First-principles data

Compound, Space group, System, Theory, Result
Zr2W3Re, R-3m, (10-17) surface, DFT-r2SCAN, work function 3.8 eV
Sc6MoO12, R-3, -, DFT-r2SCAN, volume 11 Å³/atom
Ho-Ni-Al compound Ho2Ni2Al, "Immm, #71", (001) surface plane, RPBE, adsorption energy of whole N2 in RPBE -0.28 eV
thallium bismuth oxide (TlBiO3), "Pna21, #33", -, DFT-r2SCAN, formation energy -1.0 eV/atom